LDA gives substitutional S on the F site in CaBaF₂Cl₂ (P4mm) (substitution level 1/8) a M_tot per cell of 1 μB and a maximum site-projected spin moment of 0.449 μB.
PBEsol gives substitutional Si on the B site (site 3 of 3) in AlBP₂ (P3m1) (substitution level 1/9) (remark: doubtful) a M_tot per cell of 0.453 μB and a maximum site-projected spin moment of 0.032 μB.